Calculated properties

DFT (PBEsol) predicts that GaAl2N3 (space group Immm) (+1.6% uniaxial strain along [100], other dimensions held) (remark: without LO-TO splitting) has a highest phonon wavenumber at q = 0 (without LO–TO splitting) of 629 cm-1.